We ran r²SCAN+rVV10 on tricarbonyl(trimethylenemethane)ruthenium adsorbed on a full inhibitor layer of (dimethylamino)trimethylsilane (bound by SiMe3(NMe2) → SiC5H14N* + ½ H2; 1.9 per nm²) on bare Ru(0001) surface (simulation cell cross-section 1.57 nm²) (remark: it binds more strongly between the inhibitors) and found that its shortest distance from the molecule's C to an inhibitor's H is 2.69 Å, its height of the precursor's Ru above the undisturbed layer's top heavy atom is 1.7 Å and its net Bader charge of the adsorbed molecule is -0.02 e. We ran r²SCAN+rVV10 on bis(ethylcyclopentadienyl)ruthenium adsorbed on a full inhibitor layer of butanoic acid (bound by nPrCOOH + OH* → C4H7O2* + H2O; 3.4 per nm²), less one molecule per cell, on amorphous SiO2 surface bearing 4.1 OH groups per nm² (simulation cell cross-section 1.45 nm²) (remark: one patch of a glass that a learned potential made; the slab has a lower form) and found that its shortest distance from the molecule's C to an inhibitor's H is 2.62 Å, its height of the precursor's Ru above the undisturbed layer's top heavy atom is -0.3 Å and its net Bader charge of the adsorbed molecule is 0.02 e. We ran r²SCAN+rVV10 on bis(ethylbenzene)molybdenum adsorbed on a full inhibitor layer of trimethoxy(propyl)silane (bound by Si(nPr)(OMe)3 → SiC5H13O2* + CH2O* + ½ H2; 2.0 per nm²) on bare W(110) surface (simulation cell cross-section 1.48 nm²) (remark: the reference layer relaxed to a lower form) and found that its shortest distance from the molecule's C to an inhibitor's H is 2.44 Å, its height of the precursor's Mo above the undisturbed layer's top heavy atom is 1.0 Å and its net Bader charge of the adsorbed molecule is 0.03 e. We ran r²SCAN+rVV10 on bis(ethylcyclopentadienyl)ruthenium adsorbed on a full inhibitor layer of butanal (bound by butanal → C4H7O* + ½ H2; 5.9 per nm²) on bare Mo(110) (1.54 nm² cell) and found that its shortest distance from the molecule's C to an inhibitor's H is 2.61 Å, its height of the precursor's Ru above the undisturbed layer's top heavy atom is 3.2 Å and its net Bader charge of the adsorbed molecule is 0.00 e. We ran r²SCAN+rVV10 on bis(cyclopentadienyl)ruthenium adsorbed on a full inhibitor layer of butylphosphonic acid (bound by BuPO3H2 → PC4H10O3* + ½ H2; 5.6 per nm²), less one molecule per cell, on clean TiN(100) (simulation cell cross-section 1.78 nm²) and found that its shortest distance from the molecule's C to an inhibitor's H is 2.57 Å, its height of the precursor's Ru above the undisturbed layer's top heavy atom is 1.8 Å and its net Bader charge of the adsorbed molecule is 0.01 e. We ran r²SCAN+rVV10 on (cyclopentadienyl)tris(dimethylamido)hafnium adsorbed on a full inhibitor layer of butyltrihydroxysilane (bound by Si(nBu)(OH)3 + OH* → SiC4H11O3* + H2O; 4.2 per nm²), less one molecule per cell, on amorphous HfO2 surface bearing 6.7 OH groups per nm² (simulation cell cross-section 1.19 nm²) (remark: one patch of a glass that a learned potential made; the reference layer relaxed to a lower form) and found that its shortest distance from the molecule's C to an inhibitor's H is 2.31 Å, its height of the precursor's Hf above the undisturbed layer's top heavy atom is 1.3 Å and its net Bader charge of the adsorbed molecule is 0.02 e. When tricarbonyl(trimethylenemethane)ruthenium adsorbed on a full inhibitor layer of benzenethiol (bound by PhSH + NH2* → C6H5S* + NH3; 3.4 per nm²) on amorphous Si3N4 with 4.3 NH2 and 4.3 NH per nm² (1.16 nm² cell) is calculated with r²SCAN+rVV10 (remark: one patch of a glass that a learned potential made; the slab has a lower form), the shortest distance from the molecule's C to an inhibitor's H is 2.62 Å, the height of the precursor's Ru above the undisturbed layer's top heavy atom is 1.8 Å and the net Bader charge of the adsorbed molecule is -0.02 e. We ran r²SCAN+rVV10 on tricarbonyl(2,3-dimethylbutadiene)ruthenium adsorbed on a full inhibitor layer of ethanol (bound by EtOH → C2H5O* + ½ H2; 4.7 per nm²) on bare Cu(111) surface (simulation cell cross-section 1.48 nm²) and found that its shortest distance from the molecule's C to an inhibitor's H is 2.66 Å, its height of the precursor's Ru above the undisturbed layer's top heavy atom is 3.3 Å and its net Bader charge of the adsorbed molecule is -0.02 e.